We ran PBEsol on a film with its surfaces parallel to the (110) planes of Cs2In2As2S (slab thickness of about 12 Å, indexed in the ordered cell, Cs atoms nearest the surface replaced with K) and found that its valence band maximum below the vacuum level is 3.77 eV. We ran vdW-DF3-opt1 on cubic ScHfRuCo (F-43m) and found that its D(E) averaged from about 0.2 eV below to about 0.2 eV above E_F is 0.438 states/eV per atom and its mean Fermi velocity ⟨v_F⟩ is 3.769 10⁵ m/s. We ran PBE0 on monoclinic Al2Ga3N3As2 (C2) and found that its calculated E_gap is 2.55 eV. We ran SevenNet-0 (machine-learned potential) on tetragonal Ce2Pd2Cd (100) (P4/mbm) (d_slab = 7.7 Å) and found that its surface energy γ is 0.85 J m⁻². We ran PBEsol on hexagonal Sr3RhN3 (0001) (P63/m) (d_slab = 5.3 Å) and found that its WF is 2.77 eV. When triclinic CsGaCl3 (010) (P-1) (d_slab = 6.6 Å) is calculated with PBEsol, the surface energy γ is 0.09 J m⁻². When cubic Ti3In (111) (Pm-3m) (d_slab = 7.1 Å) is calculated with PBEsol, the surface energy γ is 1.90 J m⁻². When P_Si (site 3 of 7) in orthorhombic Ge5Si7 (Pmm2) (substituted fraction x = 1/28) is calculated with HSE06, the calculated largest spacing between adjacent energy levels near the Fermi level is 0.873 eV and the calculated occupied-unoccupied gap is 0.000 eV. When a neutral Y vacancy (site 2 of 3) in SrY3Zn4 (P4/mmm) (32-atom cell, from the pure elements) is calculated with PBEsol, the defect formation enthalpy ΔH_f is 1.88 eV. When orthorhombic MgSc3In (Cmcm) is calculated with PBEsol, the formation enthalpy is -0.26 eV atom⁻¹. When Ga_Sn in monoclinic Pd6SnTe2 (Cm) (substituted fraction x = 1/4) is calculated with r2SCAN, the D(E) averaged from about 0.4 eV below to about 0.4 eV above E_F is 0.414 states/eV per atom. We ran LDA on trigonal NaIrS2 (11-20) (P-3m1) (d_slab = 7.3 Å) and found that its valence band maximum below the vacuum level is 4.75 eV. When tetragonal CoPtCu (P4mm) is calculated with EAM (force field), the shear modulus (VRH average) is 52.41 GPa, the Young's modulus (Voigt–Reuss–Hill average) is 143.2 GPa, the single-crystal elastic constant C11 is 266.6 GPa, the single-crystal elastic constant C12 is 117.7 GPa, the single-crystal elastic constant C13 is 160.9 GPa and the single-crystal elastic constant C33 is 198.4 GPa. We ran PET-OMAD-S (machine-learned potential) on monoclinic CaAlSiN3 (P21) and found that its lowest zone-centre optic mode frequency (negative when imaginary) is 180.9 1/cm. We ran r2SCAN on trigonal In2AlP2As (P3m1) and found that its unit-cell edge length a is 4.116 angstrom and its lattice parameter c is 20.25 angstrom. When orthorhombic Mg3Ag3Zn2 (010) (Immm) (d_slab = 11.2 Å) is calculated with PBEsol (remark: doubtful), the D(E) averaged from about 0.2 eV below to about 0.2 eV above E_F is 0.269 states/eV per atom. We ran LDA on Se_Te (4-fold site) in tetragonal Pt4AgTe8 (I-4m2) (substituted fraction x = 1/16) (remark: doubtful: it includes the strain energy of another functional's geometry) and found that its energy of substitution is -0.02 eV. When monoclinic MoPAs (110) (C2/m) (d_slab = 5.9 Å) is calculated with HSE12 (remark: doubtful: it includes the strain energy of another functional's geometry), the surface energy γ is 1.52 J m⁻². We ran HSE06 on orthorhombic TiNbNi (010) (Ima2) (d_slab = 12.1 Å) and found that its WF is 3.45 eV. We ran HSE06 on Au_Fe in tetragonal WFeCo2 (P4/mmm) (substituted fraction x = 1/8) and found that its D(E) averaged from about 0.4 eV below to about 0.4 eV above E_F is 0.394 states/eV per atom. When tetragonal SrCaSO (I41md) is calculated with r2SCAN, the hole effective mass (harmonic mean over directions) is 0.998 m_e. When tetragonal Li4Al3GaSe8 (I-4m2) is calculated with PBEsol, the energy of mixing ΔE_mix (reference states: LiGaSe2 and LiAlSe2, both in space group P-4m2) is 0.484 meV/atom. We ran r2SCAN on V_In^0 (next to 6 In and 8 Pd) in tetragonal IrPd3In4 (P4/mmm) (32 atoms per supercell) and found that its D(E) averaged from about 0.4 eV below to about 0.4 eV above E_F is 0.348 states/eV per atom. We ran PBEsol on monoclinic Na4AlGaF10 (C2/m) (remark: doubtful: it relaxed to a cell whose proportions differ from the given one's by over 8%) and found that its calculated E_gap is 5.73 eV. When the (010) surface of ScTi2N3 (Immm) (4.3 Å film) is calculated with LDA (remark: doubtful: it includes the strain energy of another functional's geometry), the surface energy γ is 1.80 J m⁻². We ran r2SCAN on the (10-10) surface of Co3AuSn2 (P-3m1) (14.9 Å film) and found that its magnetization M is 0.68 Bohr magnetons per atom. We ran optPBE-vdW on Hf3N (P6322) and found that its calculated E_gap is 0.00 eV. When orthorhombic BaMg2Au (Cmcm) is calculated with r2SCAN, the mean atomic volume is 28.5 A^3/atom. When Co substituting for Zn in MgZnSn (Cmc21) (1 in 8) is calculated with r2SCAN+rVV10 (remark: doubtful: it includes the strain energy of another functional's geometry), the energy of substitution is 0.27 eV. We ran PBEsol on orthorhombic Ir3Fe3Ni (Cmcm) (remark: not the ground state) and found that its magnetization M is 0.94 Bohr magnetons per atom. We ran LDA on tetragonal WGe2 (101) (I4/mmm) (d_slab = 9.2 Å) and found that its WF is 4.89 eV. We ran PBEsol+DMFT on Cu substituting for Ti in Heusler TiCo2Al (Fm-3m) (25% Cu) and found that its largest local d moment surviving at long times in the paramagnet is 0.224 μ_B and its largest instantaneous d-shell moment m_inst is 1.584 μ_B.